When the band of the Si-O stretch of OH bonded to Mg and Si (one mode per cell) at the reacting site after the step O-SiMe3* + MgCp2 → O-Mg(C5H5)* + Si(C5H5)Me3 (earlier: SiMe3(NMe2) binds at O-H and loses NMe2 as HNMe2) on Q³ α-cristobalite SiO₂(101) surface (4.9 SiOH nm⁻²) (cell covering 1.6 square nanometres) is calculated with DFT (PBEsol) (remark: not checked against measurements; the product may have lower forms), the infrared intensity (per cell, field normal to the surface) is 49 km/mol. We ran DFT (PBEsol) on the band of the rock of NH2 bonded to Si (mixed with the motion of the slab's own bonds; the higher in wavenumber of 2 such; one mode per cell) at the reacting site before the step N-H* + HfCl4 → N-HfCl3* + HCl on amorphous Si3N4 with 4.3 NH2 and 4.3 NH per nm² (1.2 nm² cell) (remark: not checked against measurements; one small patch, and a learned potential made the glass; rough, from few k-points) and found that its infrared intensity (per cell, summed over both in-plane directions) is 21 km/mol. We ran DFT (PBEsol) on the band of the symmetric stretch of H bonded to B and Ge (one mode per cell) at the reacting site after the step B2H6(g) → BH3* + BH3(g) (at two bonded surface atoms (bare Ge and bare Ge)) on otherwise H-covered Si(110) (1.3 nm² cell) (remark: not checked against measurements; the product may have lower forms) and found that its infrared intensity (per cell, field normal to the surface) is 3.1 km/mol.